Computed values

r2SCAN+rVV10 gives tetragonal P42/nmc ZrO$_2$ with Sc and Nb substituting 12.5% and 12.5% of the cations, respectively (zero stress, one Zr$_{24}$Sc$_4$Nb$_4$O$_{64}$ special quasirandom structure (SQS)) (remark: this method missed its lab check) an energy relative to the polar Pca21 phase of 24.1 meV per formula unit.

DFT-LDA predicts that the tetragonal (P42/nmc) phase of Hf$_{0.5}$Zr$_{0.5}$O$_2$ doped with Dy on 6.25% of cation sites, with 1.56% of the O sites vacant for charge compensation (zero stress, one Hf$_{15}$Zr$_{15}$Dy$_2$O$_{63}$ special quasirandom structure (SQS)) (remark: the same calculation in r2SCAN+rVV10 missed its lab check) has an energy relative to the polar Pca21 phase of 1.5 meV per formula unit.

HSE06 on r2SCAN+rVV10 geometries predicts that Ga/Ta co-substituted ZrO$_2$ (monoclinic, P21/c) with cation fractions of 12.5% and 12.5%, respectively (zero stress, one Zr$_{24}$Ga$_4$Ta$_4$O$_{64}$ special quasirandom structure (SQS)) (remark: not checked against measurements) has an energy relative to the polar Pca21 phase of -59.3 meV per formula unit.

GGA-PBEsol gives antipolar orthorhombic Pbca ZrO$_2$ with a nickel cation fraction of 3.12% and a compensating oxygen-vacancy concentration of 1.56% of O sites (zero stress, one Zr$_{31}$NiO$_{63}$ special quasirandom structure (SQS)) (remark: not checked against measurements) an energy relative to the polar Pca21 phase of -2.4 meV per formula unit.